At the r2SCAN level, MgBiCaO4 (Imma) shows an avg. Bader charge (Ca) of 1.58 e, an avg. Bader charge (Bi) of 2.15 e, an avg. Bader charge (Mg) of 1.76 e and an avg. Bader charge (O) of -1.37 e.
At the r2SCAN level, Tc4CeP2 (Cmmm) shows an avg. Bader charge (Ce) of 1.54 e, an avg. Bader charge (Tc) of 0.05 e and an avg. Bader charge (P) of -0.88 e.
According to r2SCAN, BiGa14In (Amm2) has an avg. Bader charge (In) of 0.22 e, an avg. Bader charge (Ga) of -0.01 e and an avg. Bader charge (Bi) of -0.11 e.
At the r2SCAN level, PtNi3 (I4/mmm) shows an avg. Bader charge (Ni) of 0.23 e and an avg. Bader charge (Pt) of -0.68 e.
According to r2SCAN, Ti3Hf2P2 (C2/m) has an avg. Bader charge (Hf) of 0.96 e, an avg. Bader charge (Ti) of 0.77 e and an avg. Bader charge (P) of -2.11 e.
At the r2SCAN level, NiCu (P-6m2) shows an avg. Bader charge (Ni) of -0.05 e and an avg. Bader charge (Cu) of 0.05 e.
At the r2SCAN level, ScLaGe2 (Pnma) shows an avg. Bader charge (La) of 1.40 e, an avg. Bader charge (Sc) of 1.31 e and an avg. Bader charge (Ge) of -1.36 e.
At the r2SCAN+rVV10 level, AcSiS3 (P2_1/c) shows an avg. Bader charge (Ac) of 2.14 e, an avg. Bader charge (Si) of 2.00 e and an avg. Bader charge (S) of -1.38 e.
At the r2SCAN level, FeSi-type GaPt shows an avg. Bader charge (Pt) of -0.82 e and an avg. Bader charge (Ga) of 0.82 e.
According to r2SCAN, Mo2Ti4C3P3 (C2/c) has an avg. Bader charge (Ti) of 1.62 e, an avg. Bader charge (Mo) of 1.19 e, an avg. Bader charge (C) of -1.77 e and an avg. Bader charge (P) of -1.19 e.
At the r2SCAN+U level, MnRb3O4 (C2) shows an avg. Bader charge (Rb) of 0.86 e, an avg. Bader charge (Mn) of 1.94 e and an avg. Bader charge (O) of -1.13 e.
According to r2SCAN+U+rVV10, VCl2F (C2/m) has an avg. Bader charge (V) of 1.91 e, an avg. Bader charge (Cl) of -0.59 e and an avg. Bader charge (F) of -0.74 e.